crystal; space group; theory; reflectivity at 450 nm [%]; reflectivity at 550 nm [%]; reflectivity at 633 nm [%]; reflectivity at 650 nm [%]
Zr3ZnIn; P2_1/m, no. 11; DFT-r2SCAN; 50; 52; 53; 53
SrCuAg; I-4m2, no. 119; DFT-r2SCAN; 58; 64; 64; 64
Ba3In2Ga3; P6_3/mmc, no. 194; DFT-r2SCAN; 53; 56; 51; 51
Ni2GaSi; P4/mmm; DFT-r2SCAN; 47; 54; 55; 55
iron monoaluminide; P4/mmm, no. 123; DFT-r2SCAN; 44; 46; 47; 47
MgGa3Al2; Cmmm; DFT-r2SCAN; 90; 87; 88; 87
CaLaSn2; Amm2, no. 38; DFT-r2SCAN; 49; 42; 44; 44
tau-phase U2Co21B6; -; DFT-r2SCAN; 54; 57; 61; 61
ScBe5; P6/mmm, no. 191; DFT-r2SCAN; 43; 46; 48; 47
Ti3Ga; I4/mmm, no. 139; DFT-r2SCAN; 56; 58; 55; 55
Zr3In7; C2/m, no. 12; DFT-r2SCAN; 54; 56; 57; 57
Co2SiP; P21/c; DFT-r2SCAN; 43; 50; 52; 53